Computed values

compound & case & method & remark & result \\
\hline
amorphous InGaZnO4 generated with a cooling rate of 270 K/ps & Ga atom (bonded to 5 O at 1.82 to 2.09 Å), pristine structure from quench run 2 & LAK on r²SCAN geometries & such values missed their lab check; a learned potential made the glass & quadrupole coupling C_Q of ⁷¹Ga -10.9 MHz \\
amorphous mixed oxide of indium, gallium and zinc in the atomic proportions 1:1:2 & Ga atom (bonded to 4 O; 3.74 Å from the defect) (the higher in coupling of 2 such) at an O vacancy holding one H (charge +1; as H on metal; the missing O was bonded to 1 In and 2 Zn; nearest metals Zn at 1.8 Å, Zn at 1.9 Å, In at 2.8 Å, Zn at 2.8 Å and Zn at 3.3 Å) & LAK on r²SCAN geometries & such values missed their lab check; a learned potential made the glass & quadrupole coupling C_Q of ⁷¹Ga 14.4 MHz \\
amorphous GaZnO_x (Ga/Zn = 1/1) & Ga atom (bonded to 4 O; 3.53 Å from the defect) at interstitial H (charge -1; as a hydroxyl; nearest metals Zn at 2.3 Å, Ga at 2.3 Å, Ga at 2.5 Å, Ga at 3.2 Å and Zn at 3.3 Å) & HSE06 on r²SCAN geometries & such values missed their lab check; a learned potential made the glass; it may ionize in a larger cell; metals trap two of the electrons, and in HSE06 such forms are almost never as stable as charge +1; includes a lasting rearrangement of the glass & quadrupole coupling C_Q of ⁷¹Ga -14.6 MHz \\
amorphous In-Ga-Zn oxide (In:Ga:Zn = 1:2:1) & Ga atom (bonded to 5 O at 1.87 to 2.02 Å), defect-free, quenched sample 4 & r²SCAN with semicore states & such values missed their lab check; a learned potential made the glass & quadrupole coupling C_Q of ⁷¹Ga 12.8 MHz \\
amorphous Ga2O3 & Ga atom (bonded to 5 O; 3.34 Å from the defect) at an O vacancy (charge +2; the missing O was bonded to 4 Ga; nearest metals Ga at 2.1 Å, Ga at 2.2 Å, Ga at 2.3 Å, Ga at 2.4 Å and Ga at 3.3 Å) & HSE06 on r²SCAN geometries & such values missed their lab check; a learned potential made the glass & quadrupole coupling C_Q of ⁷¹Ga -19.3 MHz \\
amorphous mixed oxide of indium, gallium and zinc in the atomic proportions 1:3:2 & Ga atom (bonded to 4 O; 3.36 Å from the defect) at an O vacancy holding two H (charge 0; as two H on metals; the missing O was bonded to 2 In, 1 Ga and 1 Zn; nearest metals In at 1.6 Å, Ga at 1.8 Å, Zn at 2.7 Å, In at 3.3 Å and Ga at 3.8 Å) & r2SCAN & such values missed their lab check; a learned potential made the glass; the structure isn't a minimum in HSE06; includes a lasting rearrangement of the glass & quadrupole coupling C_Q of ⁷¹Ga -19.3 MHz; field-gradient asymmetry η 0.87 \\
amorphous mixed oxide of indium, gallium and zinc in the atomic proportions 2:2:1 & Ga atom (bonded to 5 O; 3.63 Å from the defect) at interstitial H (charge -1; as H on metal; nearest metals Zn at 1.6 Å, In at 2.3 Å, In at 2.6 Å, Ga at 3.4 Å and In at 3.6 Å) & HSE06 on r²SCAN geometries & such values missed their lab check; a learned potential made the glass; usually not the lowest form at this charge & quadrupole coupling C_Q of ⁷¹Ga -13.1 MHz \\
amorphous InGaO_x (In/Ga = 1/1) & Ga atom (bonded to 4 O; to 5 O without the defect; 3.94 Å from the defect) at an O vacancy (charge +2; the missing O was bonded to 4 In; nearest metals In at 2.1 Å, In at 2.2 Å, In at 2.5 Å, In at 2.7 Å and Ga at 3.7 Å) & LAK on r²SCAN geometries & such values missed their lab check; a learned potential made the glass & quadrupole coupling C_Q of ⁷¹Ga -20.0 MHz \\